Simulation summary

formula  space group  system  method  result
orthorhombic ordered NbW₀.₅Mo₀.₅S₄  Pmm2  -1% biaxial strain in the (010) plane  r²SCAN+D3(BJ)  maximum first-shell bond length around tungsten 2.414 Å; ε_zz (z normal to the (010) plane) 0.226 %
monoclinic WReS₄  P2₁/m  at 1 GPa  r²SCAN+D3(BJ)  maximum first-shell bond length around tungsten 2.753 Å; (V − V_0)/V_0 -2.226 %
monoclinic W₄Mo₃  C2/m  -0.75% uniaxial strain along [001]  PBEsol  maximum first-shell bond length around tungsten 2.735 Å; mean strain normal to the load axis 0.240 %
WTiO4  Imm2  -  PBEsol  maximum first-shell bond length around tungsten 1.999 Å